First-principles data

| crystal | system | theory | remark | solute binding energy relative to a substitutional site in bulk Ru, negative if bound [eV] |
|---|---|---|---|---|
| fluorine impurity at the (10$\bar{1}$2)[1$\bar{2}$10] symmetric tilt boundary in hexagonal close-packed ruthenium | substitutional at a Ru site 1.7 Å from the GB plane, one solute per 0.69 nm² | r²SCAN | this method missed its lab check | -0.58 |